With optB88-vdW//rev-vdW-DF2, we obtain for the reaction Cu(dmap)2* → Cu(dmap)* + dmap* on Al-terminated θ-CuAl2(001) (dmap: 1-dimethylamino-2-propoxide) (remark: the same calculation in rev-vdW-DF2 missed its lab check; the saddle has no imaginary mode on a rigid slab) an Ea from the adsorbed reactant of 0.10 eV and a TS energy vs. gas-phase reactant of -4.75 eV. With RPBE//rev-vdW-DF2, we obtain for Cu(111): cyclo[CH2CH2CH2CHCH]* → cyclo[CH2CH2CHCHCH]* + H* (remark: the reactant is unbound in this method, so this means little) an Ea from the adsorbed reactant of 1.43 eV. Calculations on gas-phase fragmentation of the GeHF3⁻ anion to F⁻ and neutral GeHF2 with ωB97M-V//ωB97X-D3(BJ) (remark: not checked against measurements) yield a ΔE of dissociation at 0 K of 2.72 eV. Calculations on Rh(211): cyclo[CCCH2CH2CCHCHCH2]* → cyclo[CCCH2CHCCHCHCH2]* + H* with rev-vdW-DF2 (remark: not checked against measurements) yield a reaction energy E_rxn, non-interacting separate adsorbates of -0.13 eV. With rev-vdW-DF2 with spin-orbit coupling, we obtain for a bilayer of WSSe (Se-W-S from the bottom) on WSSe (S-W-Se from the bottom) in AbA BcB stacking (sites lettered from the bottom, anions in capitals, doped by two symmetric gates, carriers at 300 K, atoms held fixed) (remark: not checked against measurements) a layer-resolved hole fraction (layer 1 from the bottom, nh = 3×10¹³ cm⁻²) of 0.44, a layer-resolved hole fraction (layer 2 from the bottom, nh = 3×10¹³ cm⁻²) of 0.56, a layer-resolved hole fraction (layer 1 from the bottom, nh = 1×10¹³ cm⁻²) of 0.36, a layer-resolved hole fraction (layer 2 from the bottom, nh = 1×10¹³ cm⁻²) of 0.64, a layer-resolved hole fraction (layer 1 from the bottom, nh = 0.3×10¹³ cm⁻²) of 0.26 and a layer-resolved hole fraction (layer 2 from the bottom, nh = 0.3×10¹³ cm⁻²) of 0.74. Calculations on a free-standing (101) slab of polar orthorhombic (Pca21) HfO2 with 8 cation layers (polar axis along c, 4 H2O adsorbed on each surface per 36 Å² cell) with r2SCAN+rVV10 (remark: not checked against measurements; it may have no barrier to the lower form; only metastable) yield a distance between cation planes 1 and 2, counting from the positively polarised side of 1.675 Å, a distance between cation planes 2 and 3, counting from the positively polarised side of 1.861 Å, a distance between cation planes 3 and 4, counting from the positively polarised side of 1.840 Å, a distance between cation planes 4 and 5, counting from the positively polarised side of 1.834 Å, a distance between cation planes 5 and 6, counting from the positively polarised side of 1.842 Å and a distance between cation planes 6 and 7, counting from the positively polarised side of 1.826 Å. Calculations on Y-substituted In2O3 (Ia-3, 3.12% of In atoms replaced, dopant density 9.5×10²⁰ cm⁻³) (uncharged dopants in a regular array, each next to 6 oxygen atoms, r2SCAN lattice as before doping, point symmetry 2 at the dopant, SOC ignored) with TASK on r2SCAN geometries (remark: not checked against measurements; another form is close in energy, and other methods may prefer it) yield a conduction band velocity normalized to the undoped band's at the level one electron per dopant would reach (corrected for the dopant array's band folding) of 0.99, an unfolded CB spectral weight at EF assuming 1 e⁻ per dopant of 97 %, an Y character of the CB (at EF for 1 e⁻ per dopant) of 0.5 % and a projection of the pristine host conduction band onto the atom the dopant replaces, at the Fermi energy assuming one electron per dopant of 1.7 %. Calculations on an O vacancy with added H and F near the interface of amorphous Al2O3 on bixbyite In2O3(001) (0.0 Å into the bixbyite In2O3 from interface 1) with HSE06 (remark: one site in one model; shallow levels aren't counted) yield a lowest-energy charge state throughout the gap of In2O3 (bixbyite) of 2 e.